{"formula": "Eu3As2S8", "sg": "R-3c", "case": "151Eu Mössbauer spectrum", "xc": "r²SCAN+rVV10", "europium isomer shift referenced to EuF3 [mm/s]": -11.6, "Eu Mössbauer quadrupole coupling constant e²qQ [mm/s]": -15.39, "V_zz(Eu) [×10²¹ V/m²]": -12.2, "η_Q(Eu)": 0.38}